Calculated properties

[transition-state theory on rev-vdW-DF2//r²SCAN+rVV10 (no better than guessing on published processes)] Si0.5Ge0.5(100)-(2×1) with two H per dimer, one on each atom, compared with amorphous SiO2 at 4.1 OH per nm², initial uptake of tricarbonyl(trimethylenemethane)ruthenium with no inhibitor, precursor at 10 Pa (remark: this method missed its lab check on sticking probabilities; first steps on ideal surfaces, not a film's selectivity; one patch of a glass that a learned potential made; the limits are for a further step that takes 1 s or no time; the reference surface relaxed to a lower form; the slab has a lower form; this approach missed its lab check on selectivity; uptake on H-terminated SiGe is rough): lower limit of the log10 uptake rate ratio (H-terminated SiGe to SiO2) at 250 °C = -5.8, lower limit of the log10 uptake rate ratio (H-terminated SiGe to SiO2) at 350 °C = -4.6, log10 relative uptake rate on H-terminated SiGe vs. SiO2 at 250 °C (upper limit) = -3.4, log10 relative uptake rate on H-terminated SiGe vs. SiO2 at 350 °C (upper limit) = -0.6